Computed values

- amorphous oxide of In and Ga in the atomic ratio 2:1, O atom (bonded to 2 In and 1 Ga; 3.02 Å from the defect) at interstitial H (charge -1; as H on metal; nearest metals In at 1.9 Å, In at 1.9 Å, In at 2.8 Å, In at 3.0 Å and In at 3.3 Å): DFT (r2SCAN) (remark: not checked against measurements; a learned potential made the glass; usually not the lowest form at this charge; includes a lasting rearrangement of the glass; without the cell's charged background, about 0.2 eV higher per unit of positive charge; with the core hole its sign may differ) O 1s XPS binding energy shift (initial-state approximation) referenced to the mean of all O sites in the defect-free film 0.48 eV, ΔEB(O 1s, initial state) with respect to the same site in the defect-free cell -0.18 eV
- amorphous Ga-Zn oxide (Ga:Zn = 5:1), O atom (bonded to 3 Ga; 3.95 Å from the defect) at an O vacancy (charge 0; the missing O was bonded to 3 Ga; nearest metals Ga at 1.6 Å, Ga at 1.6 Å, Ga at 2.3 Å, Ga at 3.3 Å and Ga at 3.7 Å): DFT (r2SCAN) (remark: not checked against measurements; a learned potential made the glass; with the core hole its sign may differ) O 1s XPS binding energy shift (initial-state approximation) referenced to the mean of all O sites in the defect-free film 0.74 eV, ΔEB(O 1s, initial state) with respect to the same site in the defect-free cell 0.18 eV
- amorphous multicomponent oxide with In, Ga and Zn cations in a mole ratio of 3:2:1, O atom (bonded to 3 In and 1 Zn; 3.94 Å from the defect) at an O vacancy holding two H (charge +2; as one H on metal and a hydroxyl; the missing O was bonded to 2 In and 1 Zn; nearest metals In at 1.9 Å, Zn at 2.3 Å, In at 2.6 Å, Ga at 2.9 Å and Ga at 3.3 Å): DFT (r2SCAN) (remark: not checked against measurements; a learned potential made the glass; without the cell's charged background, about 0.2 eV higher per unit of positive charge; with the core hole its sign may differ) O 1s XPS binding energy shift (initial-state approximation) referenced to the mean of all O sites in the defect-free film 0.39 eV, ΔEB(O 1s, initial state) with respect to the same site in the defect-free cell -0.01 eV
- low-density a-InGaZnO4 (ρ = 5.53 g/cm³), O atom (bonded to 1 In, 1 Ga and 1 Zn; to 1 In, 1 Ga and 2 Zn without the defect; 2.54 Å from the defect) at an O vacancy holding one H (charge +1; as H on metal; the missing O was bonded to 2 In and 1 Ga; nearest metals In at 2.0 Å, In at 2.2 Å, Ga at 2.9 Å, Ga at 3.1 Å and Zn at 3.2 Å): DFT (r2SCAN) (remark: not checked against measurements; a learned potential made the glass; without the cell's charged background, about 0.2 eV higher per unit of positive charge; with the core hole its sign may differ) O 1s XPS binding energy shift (initial-state approximation) referenced to the mean of all O sites in the defect-free film 0.15 eV, ΔEB(O 1s, initial state) with respect to the same site in the defect-free cell -0.04 eV
- amorphous oxide of In and Zn in the atomic ratio 1:1, O atom (bonded to 2 In and 2 Zn; 2.92 Å from the defect) at interstitial H (charge -1; as H on metal; nearest metals Zn at 1.7 Å, In at 1.8 Å, Zn at 2.7 Å, Zn at 2.8 Å and Zn at 2.8 Å): DFT (r2SCAN) (remark: not checked against measurements; a learned potential made the glass; usually not the lowest form at this charge; without the cell's charged background, about 0.2 eV higher per unit of positive charge; with the core hole its sign may differ) O 1s XPS binding energy shift (initial-state approximation) referenced to the mean of all O sites in the defect-free film -0.05 eV, ΔEB(O 1s, initial state) with respect to the same site in the defect-free cell -0.15 eV
- amorphous multicomponent oxide with In, Ga and Zn cations in a mole ratio of 2:1:1, O atom (bonded to 3 In; 3.87 Å from the defect) at interstitial H (charge -1; as H on metal; nearest metals Ga at 1.6 Å, Zn at 2.4 Å, In at 2.7 Å, In at 3.3 Å and In at 3.3 Å): DFT (r2SCAN) (remark: not checked against measurements; a learned potential made the glass; usually not the lowest form at this charge; without the cell's charged background, about 0.2 eV higher per unit of positive charge; with the core hole its sign may differ) O 1s XPS binding energy shift (initial-state approximation) referenced to the mean of all O sites in the defect-free film -0.47 eV, ΔEB(O 1s, initial state) with respect to the same site in the defect-free cell -0.03 eV
- amorphous multicomponent oxide with In, Ga and Zn cations in a mole ratio of 3:1:1, O atom (bonded to 4 In; 3.29 Å from the defect) at an O vacancy holding one H (charge +1; as H on metal; the missing O was bonded to 2 In and 1 Zn; nearest metals In at 1.9 Å, In at 2.2 Å, Zn at 3.0 Å, Ga at 3.2 Å and In at 3.7 Å): DFT (r2SCAN) (remark: not checked against measurements; a learned potential made the glass; includes a lasting rearrangement of the glass; without the cell's charged background, about 0.2 eV higher per unit of positive charge; with the core hole its sign may differ) O 1s XPS binding energy shift (initial-state approximation) referenced to the mean of all O sites in the defect-free film 0.17 eV, ΔEB(O 1s, initial state) with respect to the same site in the defect-free cell 0.01 eV
- amorphous In-Zn oxide (In:Zn = 2:1), O atom (neighbours In at 2.05 Å (which has 4 O), In at 2.07 Å (4 O), In at 2.14 Å (6 O); 2.45 Å from the defect) at an O vacancy holding one H (charge +1; as H on metal; the missing O was bonded to 2 In and 2 Zn; nearest metals In at 2.1 Å, Zn at 2.2 Å, Zn at 2.6 Å, In at 2.6 Å and Zn at 3.3 Å): DFT (r2SCAN) (remark: not checked against measurements; a learned potential made the glass; without the cell's charged background, about 0.2 eV higher per unit of positive charge; with the core hole its sign may differ) O 1s XPS binding energy shift (initial-state approximation) referenced to the mean of all O sites in the defect-free film 0.36 eV, ΔEB(O 1s, initial state) with respect to the same site in the defect-free cell 0.47 eV